Calculated properties

Within rev-vdW-DF2, the (101) surface of Cu4As (I4/m) (9.3 Å film) is found to have a work function of 4.53 eV.
Within PBEsol, Ta4W3Ir (Pmmm, No. 47) is found to have a bulk modulus of 273 GPa.
Within HSE06, the (001) surface of NiTa2O6 (P42/mnm) (18.0 Å film) is found to have an ionization energy of 8.21 eV.
A (001) slab of SrLa2SnO6 (P21/c, No. 14) (6.0 Å thick layer) was studied in N12, where its electron affinity equals 2.69 eV.
Within HSE06+D3(BJ), a Sb atom occupying a Te lattice site (Sb_Te) (site 4 of 4) in TiGeTe4 (Cmc21, No. 36) (substituted fraction x = 1/24) is found to have a calculated widest gap near the Fermi level of 0.292 eV and a calculated gap between filled and empty levels of 0.000 eV.
Within HSE06, a Cl atom occupying a Br lattice site (Cl_Br) in Ca4N2BrI (R-3m, No. 166) (substituted fraction x = 1/4) is found to have a calculated widest gap near the Fermi level of 3.406 eV and a calculated gap between filled and empty levels of 3.406 eV.
Within r2SCAN+SOC, a (101) slab of Nb2Si (I4/mcm, No. 140) (9.8 Å thick layer) is found to have a work function of 3.84 eV.
Within WC, CuTa2Sb3 (P-4m2) is found to have a calculated band gap of 0.00 eV.
An ultrathin sheet of NbCoTe2 (Cmce, No. 64) (2-layer) was studied in r2SCAN+D3(BJ), where its density of states within about 0.2 eV of the Fermi level equals 0.722 states/eV per atom.
A neutral Ag vacancy (V_Ag) in Cs4Ag2PBi (Amm2, No. 38) (simulation box of 32 atoms) was studied in r2SCAN, where its calculated widest gap near the Fermi level equals 1.252 eV and its calculated gap between filled and empty levels equals 0.000 eV.
A (10-10) film of Sc3NiAl3Si2 (about 11 Å thick (on the ordered crystal's own axes), with Ti for the outermost Sc) was studied in LDA, where its calculated band gap equals 0.00 eV.
Within r2SCAN+D3(BJ)-ATM, a Si atom occupying a P lattice site (Si_P) (8-fold site) in Sr3Cd2P4 (C2/m, No. 12) (substituted fraction x = 1/16) (remark: doubtful: it includes the strain energy of another functional's geometry) is found to have a substitution energy of 1.49 eV.